Ba$_{2}$CaMg$_{2}$As$_{2}$F$_{4}$ [I4/mmm, no. 139]
functional: r²SCAN
crystallographic density D$_{x}$: 4.34 g/cm^3
decomposition energy (negative if stable): 50 meV per atom
cohesive energy of the solid: 4.51 eV atom⁻¹

GeSb$_{3}$O$_{6}$ [P2$_{1}$, no. 4]
functional: r2SCAN+rVV10
crystallographic density D$_{x}$: 5.54 g/cm^3
cohesive energy of the solid: 4.39 eV atom⁻¹

La$_{3}$Ga$_{3}$Cr$_{2}$O$_{12}$ [Ia$\bar{3}$d, no. 230]
functional: r2SCAN+U
crystallographic density D$_{x}$: 6.03 g/cm^3
decomposition energy (negative if stable): 7 meV per atom

Cu$_{3}$Co$_{2}$AlO$_{6}$ [P6$_{3}$/mcm, no. 193]
functional: r2SCAN+U
crystallographic density D$_{x}$: 6.05 g/cm^3
decomposition energy (negative if stable): -5 meV per atom

In3Ta2O6 [C2/m]
functional: r2SCAN+rVV10
crystallographic density D$_{x}$: 7.57 g/cm^3
decomposition energy (negative if stable): 65 meV per atom
cohesive energy of the solid: 6.03 eV atom⁻¹
Fermi-level density of states: 0.12 per eV per atom

LiLaSnBi [P4/nmm, no. 129]
functional: r2SCAN+rVV10
crystallographic density D$_{x}$: 7.12 g/cm^3
cohesive energy of the solid: 3.75 eV atom⁻¹
Fermi-level density of states: 0.501 per eV per atom

CdIn2SnP4 [I-4]
functional: r2SCAN+rVV10
crystallographic density D$_{x}$: 4.79 g/cm^3
decomposition energy (negative if stable): 7 meV per atom
cohesive energy of the solid: 3.29 eV atom⁻¹

BC$_{2}$P [I$\bar{4}$2d, no. 122]
functional: r²SCAN
crystallographic density D$_{x}$: 3.39 g/cm^3
decomposition energy (negative if stable): 131 meV per atom
cohesive energy of the solid: 6.31 eV atom⁻¹

ordered Hf$_{0.5}$Ti$_{0.5}$O$_{2}$ [Pca2$_{1}$, no. 29]
functional: r²SCAN
crystallographic density D$_{x}$: 7.42 g/cm^3
cohesive energy of the solid: 7.29 eV atom⁻¹
experimental value: Hf0.5Ti0.5O2 (Pbcn): density 7.21 g/cm³

Mg$_{2}$TaVO$_{6}$ [R3, no. 146]
functional: r2SCAN+U
crystallographic density D$_{x}$: 5.87 g/cm^3
decomposition energy (negative if stable): 25 meV per atom

AuBSe2 [I-42d]
functional: r2SCAN+rVV10
crystallographic density D$_{x}$: 8.10 g/cm^3
decomposition energy (negative if stable): 209 meV per atom
cohesive energy of the solid: 3.83 eV atom⁻¹

AuInGa [R$\bar{3}$m, no. 166]
functional: r²SCAN
crystallographic density D$_{x}$: 9.89 g/cm^3
decomposition energy (negative if stable): 23 meV per atom
cohesive energy of the solid: 3.13 eV atom⁻¹
Fermi-level density of states: 0.32 per eV per atom

AgAuInSb [P3m1]
functional: r²SCAN
crystallographic density D$_{x}$: 9.73 g/cm^3
decomposition energy (negative if stable): 65 meV per atom
cohesive energy of the solid: 2.91 eV atom⁻¹
Fermi-level density of states: 0.32 per eV per atom

Bi$_{6}$TeO$_{12}$ [C2/m, no. 12]
functional: r²SCAN
crystallographic density D$_{x}$: 7.24 g/cm^3
decomposition energy (negative if stable): 85 meV per atom
cohesive energy of the solid: 3.84 eV atom⁻¹

Li$_{2}$Cu$_{4}$TiWTe$_{8}$ [I$\bar{4}$m2, no. 119]
functional: HSE
crystallographic density D$_{x}$: 5.46 g/cm^3

YTe$_{3}$ [I4$_{1}$/amd, no. 141]
functional: r2SCAN+rVV10
crystallographic density D$_{x}$: 6.52 g/cm^3
decomposition energy (negative if stable): -24 meV per atom
cohesive energy of the solid: 4.05 eV atom⁻¹
Fermi-level density of states: 0.19 per eV per atom

Sn$_{3}$As$_{4}$ [R$\bar{3}$, no. 148]
functional: r²SCAN
crystallographic density D$_{x}$: 6.70 g/cm^3
decomposition energy (negative if stable): 65 meV per atom
cohesive energy of the solid: 3.04 eV atom⁻¹
Fermi-level density of states: 0.33 per eV per atom

Pb$_{6}$S$_{5}$ [C2/m, no. 12]
functional: r2SCAN+rVV10
crystallographic density D$_{x}$: 7.78 g/cm^3
decomposition energy (negative if stable): 100 meV per atom
cohesive energy of the solid: 3.60 eV atom⁻¹
Fermi-level density of states: 0.05 per eV per atom

Zr$_{4}$C$_{3}$O [Pm$\bar{3}$m, no. 221]
functional: r²SCAN
crystallographic density D$_{x}$: 6.78 g/cm^3
decomposition energy (negative if stable): 42 meV per atom
cohesive energy of the solid: 7.55 eV atom⁻¹
Fermi-level density of states: 0.24 per eV per atom

Bi$_{2}$Po$_{3}$ [R$\bar{3}$m, no. 166]
functional: r2SCAN+rVV10
crystallographic density D$_{x}$: 9.43 g/cm^3
decomposition energy (negative if stable): -35 meV per atom
cohesive energy of the solid: 2.65 eV atom⁻¹
Fermi-level density of states: 0.00 per eV per atom

La$_{3}$Sc$_{2}$Ga$_{3}$O$_{12}$ [Ia$\bar{3}$d, no. 230]
functional: r²SCAN
crystallographic density D$_{x}$: 5.67 g/cm^3
decomposition energy (negative if stable): -36 meV per atom
cohesive energy of the solid: 6.35 eV atom⁻¹

perovskite RbCuF$_{3}$ [I4/mcm, no. 140]
functional: r²SCAN
crystallographic density D$_{x}$: 4.81 g/cm^3
decomposition energy (negative if stable): -47 meV per atom
cohesive energy of the solid: 3.84 eV atom⁻¹

TiWSi$_{4}$ [P4/mmm, no. 123]
functional: r²SCAN
crystallographic density D$_{x}$: 6.97 g/cm^3
cohesive energy of the solid: 5.56 eV atom⁻¹
Fermi-level density of states: 0.295 per eV per atom

Sb$_{5}$Se$_{8}$ [F$\bar{4}$3m, no. 216]
functional: r2SCAN+rVV10
crystallographic density D$_{x}$: 5.10 g/cm^3
decomposition energy (negative if stable): 93 meV per atom
cohesive energy of the solid: 2.92 eV atom⁻¹
Fermi-level density of states: 0.43 per eV per atom

La$_{4}$AuIn [P4/mmm, no. 123]
functional: GGA-PBEsol
crystallographic density D$_{x}$: 8.26 g/cm^3
decomposition energy (negative if stable): 39 meV per atom
Fermi-level density of states: 1.44 per eV per atom

Al2SiO5 [I41/amd]
functional: r²SCAN
crystallographic density D$_{x}$: 3.39 g/cm^3
decomposition energy (negative if stable): 16 meV per atom
cohesive energy of the solid: 6.44 eV atom⁻¹
experimental value: Al2SiO5 (andalusite, Pnnm): density 3.15 g/cm³

Cs4GaAlSb4 [Pnma]
functional: r²SCAN
crystallographic density D$_{x}$: 4.23 g/cm^3
decomposition energy (negative if stable): 6 meV per atom
cohesive energy of the solid: 2.51 eV atom⁻¹

Ca$_{5}$Sm$_{2}$Rh [C2/m, no. 12]
functional: r²SCAN
crystallographic density D$_{x}$: 3.30 g/cm^3
decomposition energy (negative if stable): 32 meV per atom
Fermi-level density of states: 0.91 per eV per atom

KNbO$_{2}$ [P$\bar{6}$m2, no. 187]
functional: r²SCAN
crystallographic density D$_{x}$: 5.40 g/cm^3
decomposition energy (negative if stable): 18 meV per atom
cohesive energy of the solid: 5.57 eV atom⁻¹

Zr$_{2}$O [Imma, no. 74]
functional: r²SCAN
crystallographic density D$_{x}$: 6.84 g/cm^3
cohesive energy of the solid: 6.64 eV atom⁻¹
Fermi-level density of states: 0.252 per eV per atom

rhombohedral LaAlO3 [R-3c]
functional: r²SCAN
crystallographic density D$_{x}$: 6.51 g/cm^3
decomposition energy (negative if stable): -69 meV per atom
cohesive energy of the solid: 6.83 eV atom⁻¹
experimental value: density 6.51 g/cm³ (pseudocubic perovskite, single crystal, 298 K)

LiMn$_{3}$Te$_{4}$ [Pm$\bar{3}$m, no. 221]
functional: r²SCAN
crystallographic density D$_{x}$: 5.85 g/cm^3
decomposition energy (negative if stable): 88 meV per atom
cohesive energy of the solid: 3.13 eV atom⁻¹
Fermi-level density of states: 0.22 per eV per atom